Within r2SCAN+rVV10, AgS2 in C2/m is found to have a principal EFG component Vzz at the Ag site of 13.3 ×10²¹ V/m² and a ηQ(Ag) of 0.01.